CaMgSi$_2$O$_6$ glass, reaction Ca-O + HF → Ca-F + H-O of one molecule with one Ca-O bond, at one 2.36 Å bond picked as typical, with the attacked Ca bonded to 6 O, and the leaving O to 1 Si, 1 Mg and 1 Ca at angles of 104° and 129° to the bond, at the transition state by r2SCAN+rVV10 (remark: a learned potential made the glass; other bonds change too; the attacked bond doesn't fully break) → interatomic distance from the attacked Ca center to the leaving-group O 2.60 Å, r(Ca_attacked–F_molecule) 2.23 Å, d(F_molecule–H_transferred) 1.89 Å, O(leaving)–H(transferred) distance 1.00 Å